Simulation summary

Sn2GeSiO8 [P2/m], +2.25% biaxial strain in the (001) plane
functional: PBE
hole effective mass m_h* harmonically averaged over directions: 2.027 m_0
strain energy E_s: 10.48 meV/atom
mean in-plane stress (negative in compression): 6.947 GPa

GaScAl2O6 [Imm2]
functional: SevenNet-l3i5 (machine-learned potential)
remark: without LO-TO splitting
highest phonon wavenumber at q = 0 (without LO–TO splitting): 735 cm^-1

ordered Zr₀.₂₅Hf₀.₇₅O₂ [Immm]
functional: PBE+U
hole effective mass m_h* harmonically averaged over directions: 2.268 m_0

InAl₂P₃ [P3m1], on the lattice of InAl2As3
functional: GW (G₀W₀@LDA)
calculated E_g (direct): 1.936 eV

Hf3Nb3C2N4 [Cm]
functional: revTPSS
remark: doubtful: it includes the strain energy of another functional's geometry
E − E(C2/m order, 50% unlike pairs): -2.931 meV/atom

GeSi₂N₄ [Cc]
functional: GFN1-xTB (tight binding)
electron effective mass m*: 0.70 m_0

ordered CdS₀.₅Se₀.₅ [P3m1], on the lattice of Hg2SSe
functional: HSE06
calculated E_g (direct): 1.689 eV

LaLuAl2O6 [I-42m]
functional: PBE
volume: 11 A^3/atom

CaCuAlSb₂ [P3m1], -0.75% biaxial strain in the (0001) plane
functional: AM05
average DOS within approximately ±0.2 eV of the Fermi level: 0.117 states/eV per atom

InCu3O2 [R-3m], +1.6% biaxial strain in the (0001) plane
functional: PBEsol
lattice parameter a: 5.832 Å
length of lattice vector c: 9.545 Å
crystallographic density D_x: 5.979 g/cm^3
⟨d_NN⟩: 1.938 Å
shortest In–neighbor distance in the first coordination shell: 2.454 Å
largest In–ligand distance in the first coordination shell: 2.454 Å

CdAl₂Bi₂ [Cmmm]
functional: vdW-DF2
average DOS within approximately ±0.2 eV of the Fermi level: 0.504 states/eV per atom

zirconium disulphide [Fm-3m]
functional: PET-OMAD-S (machine-learned potential)
relative total energy (P42/nmc phase taken as zero): 28.62 meV/atom

CdAgPO₄ [Cmcm], -1.5% biaxial strain in the (001) plane
functional: PBEsol
lattice parameter a: 5.484 Å
b: 8.908 Å
length of lattice vector c: 6.991 Å
crystallographic density D_x: 6.131 g/cm^3
⟨d_NN⟩: 1.757 Å
shortest P–neighbor distance in the first coordination shell: 1.538 Å

ZrSnSe₂Te₂, two-dimensional (2D) nanosheet, +4.8% uniaxial strain along a shortest lattice vector
functional: PBEsol
lateral strain ε_lat (in-plane): -1.576 %

TiCoNiSi₆ [I4mm], +4.5% uniaxial strain along [100], other dimensions held
functional: PBE
strain energy E_s: 17.57 meV/atom
uniaxial stress σ (positive in tension): 8.981 GPa

TlCu₄Se₃ [P4/mmm]
functional: PBE
E_form: -0.2 eV/atom

Ag₄InBi [P-6m2]
functional: WC
average DOS within approximately ±0.2 eV of the Fermi level: 0.291 states/eV per atom

SrRu₂PbO₆ [P4/mmm], at 2 GPa
functional: HSE06
calculated band gap E_g: 0.0 eV

Cs₆AuCuO₂ [P-6m2]
functional: MACE-MPA-0 (machine-learned potential)
compression modulus: 12 GPa

ScGaO₃ [R3c]
functional: mBJ
electron effective mass m*: 0.68 m_0

tin(IV) oxide [Fddd]
functional: MACE-MPA-0 (machine-learned potential)
E_form: -1.4 eV/atom
observed: SnO2 (tetragonal, P42/mnm): formation enthalpy = -580.7 kJ/mol (298 K)

MgCuNiF₆ [P-31c]
functional: PBE+U
lattice parameter a: 5.121 Å
length of lattice vector c: 9.007 Å

GeSe, sheet, +1.5% biaxial strain in its plane
functional: r2SCAN+rVV10
conduction band minimum below the vacuum level: 3.5 eV

NiCu4Al7 [Pmmm]
functional: MACE-MPA-0 (machine-learned potential)
volume: 16 A^3/atom